Calculated properties

At the HISS level, Co on La's site in hexagonal La2O3 in P-3m1 (net spin 3 μB at charge -1 and 2 μB at charge -2, in a metastable form at charge -1) (remark: it has rearranged away from the named sites; this method missed its lab check) shows an ε(2-/1-) − Ev of 4.24 eV and an Ec − ε(2-/1-) of 1.65 eV.

At the DD-r2SCAN level, a P atom occupying a Si lattice site (PSi) in zircon (ZrSiO₄) (net spin 0 μB at charge +1 and 1 μB at charge 0) (remark: one charge is never the lowest (negative U)) shows an ε(0/1+) − Ev of 6.58 eV and an Ec − ε(0/1+) of 1.09 eV.

According to HISS, a Sn atom occupying an Al lattice site (SnAl) in alpha-Al₂O₃ in R-3c (net spin 1 μB at charge 0 and 0 μB at charge -1) (remark: one charge is never the lowest (negative U); this method missed its lab check) has an ε(1-/0) − Ev of 6.47 eV and an Ec − ε(1-/0) of 2.98 eV.

At the DD-r2SCAN level, Mg on Si's site next to Si on C's site in 4H-SiC in P63mc (on the quasi-cubic site of C and the quasi-cubic site of Si, net spin 2 μB at charge +2 and 1 μB at charge +1, in a metastable form at charge +1) (remark: one charge is never the lowest (negative U); it has rearranged away from the named sites) shows an ε(1+/2+) − Ev of 2.20 eV and an Ec − ε(1+/2+) of 1.31 eV.

According to DD-RSH-CAM, Pt on Sc's site in ScAl7N8 in Cm (an ordered alloy) (remark: spin-orbit coupling matters here, and is left out; less sure for a partly filled d or f shell) has an ε(2-/1-) − Ev of 4.29 eV, an Ec − ε(2-/1-) of 1.72 eV, an ε(3-/2-) − Ev of 4.87 eV and an Ec − ε(3-/2-) of 1.13 eV.

According to r2SCAN with HSE06 band edges, Ag in an interstitial position (Agᵢ) in rhombohedral YOF in R-3m (remark: a lower state may be missing; less sure for a partly filled d or f shell; an unsure finite-size correction; the carriers may be the host's own; a charge may not be stable; the host's gap may be too narrow) has an ε(2+/3+) − Ev of 0.70 eV and an Ec − ε(2+/3+) of 5.94 eV.

At the DD-RSH-CAM level, a Zr atom occupying an Al lattice site (ZrAl) in ordered Ga₀.₅Al₀.₅Sb in P-4m2 (an ordered alloy) (remark: spin-orbit coupling matters here, and is left out; less sure for a partly filled d or f shell; this method missed its lab check) shows an ε(0/1+) − Ev of 0.61 eV and an Ec − ε(0/1+) of 0.55 eV.

At the r²SCAN level, Fe in an interstitial position (Feᵢ) in monoclinic HfO₂ (net spin 2 μB at charge 0 and 1 μB at charge -1) (remark: this method missed its lab check) shows an ε(1-/0) − Ev of 3.97 eV and an Ec − ε(1-/0) of 0.61 eV.

According to r²SCAN, a Be–Cl defect pair (BeGa–ClO) in monoclinic Ga₂O₃ (in its lowest form at each charge) (remark: one charge would lose its carrier to a band; not checked against measurements) has an ε(0/1+) − Ev of -0.09 eV, a pressure derivative of the (+1/0) level position above the valence-band maximum of -10 meV/GPa and a rate of change with pressure of EC − ET for the (+1/0) level of 55 meV/GPa.

At the r2SCAN with HSE06 band edges level, a Zn atom occupying a Zr lattice site (ZnZr) in ordered Hf₀.₅Zr₀.₅O₂ in P2₁ (an ordered alloy) (remark: the host's gap may be too narrow; the carriers probably lie mostly on the host's atoms) shows an ε(2-/0) − Ev of 1.25 eV and an Ec − ε(2-/0) of 4.45 eV.

According to DD-r2SCAN, a Pt atom occupying an In lattice site (PtIn) in ZB InP (net spin 2 μB at charge +1 and 3 μB at charge 0) (remark: the spin is unsure) has an ε(0/1+) − Ev of 0.33 eV and an Ec − ε(0/1+) of 1.14 eV.

According to DD-r2SCAN, a Zn–H defect pair (Zn_In–Hᵢ) in bixbyite In₂O₃ in Ia-3 (on the In site with 6 O neighbours at a mean 2.19 Å, net spin 1 μB at charge +1 and 0 μB at charge 0, in a metastable form at charge +1) (remark: the host itself traps this carrier about as well) has an ε(0/1+) − Ev of 0.83 eV and an Ec − ε(0/1+) of 2.69 eV.

At the r²SCAN level, P on N's site next to interstitial F in wurtzite GaN in P63mc (net spin 0 μB at charge +3 and 1 μB at charge +2, in a metastable form at charge +3) (remark: it has rearranged away from the named sites; one charge is never the lowest (negative U); one charge would lose its carrier to a band; this method missed its lab check) shows an ε(2+/3+) − Ev of -0.31 eV and an Ec − ε(2+/3+) of 2.67 eV.

At the HISS level, a C–vacancy defect pair (CO–VO) in low quartz (SiO₂) (net spin 1 μB at charge +3 and 0 μB at charge +2, in a metastable form at charge +2) (remark: one charge is never the lowest (negative U); a lower electronic state was found; the pair isn't bound at some charges; an unsure charge correction; this method missed its lab check) shows an ε(2+/3+) − Ev of 3.01 eV and an Ec − ε(2+/3+) of 5.96 eV.

At the DD-RSH-CAM level, Rh on Al's site in Al8SbAs7 in F-43m (an ordered alloy, on the 16e site with 3 As + 1 Sb neighbours at a mean 2.49 Å) (remark: less sure for a partly filled d or f shell) shows an ε(0/1+) − Ev of 0.50 eV, an Ec − ε(0/1+) of 1.28 eV, an ε(1-/0) − Ev of 1.13 eV and an Ec − ε(1-/0) of 0.65 eV.

According to r2SCAN+rVV10 with HSE06 band edges, C in an interstitial position (Cᵢ) in rhombohedral Bi₂Se₃ (remark: a charge may not be stable; a lower state may be missing; spin-orbit coupling matters here, and is left out; this method missed its lab check) has an ε(2-/0) − Ev of 0.71 eV and an Ec − ε(2-/0) of 0.10 eV.